{"formula": "atomic Cl adsorbed on amorphous SiO2 with 4.1 OH per nm²", "case": "coverage 0.69 per nm²", "xc": "rev-vdW-DF2//r2SCAN+rVV10", "remark": "the same calculation in r2SCAN+rVV10 missed its lab check; one small patch, and a learned potential made the glass; the surface is metastable, as it has a lower form", "Ead (negative values indicate attraction to the surface) [eV]": -0.59, "adsorption energy per half Cl2 molecule consumed, free Cl2 as reference [eV]": 0.82}
{"formula": "ClF3 adsorbed on fluorinated monoclinic HfO2(001), with 7.6 bridging F per nm²", "case": "coverage 0.95 per nm², intact", "xc": "RPBE-D3//r2SCAN+rVV10", "remark": "not checked against measurements; one of several forms of this termination; the surface is metastable, as it has a lower form; at best metastable, as a reacted form is lower in r2SCAN+rVV10", "Ead (negative values indicate attraction to the surface) [eV]": -0.44}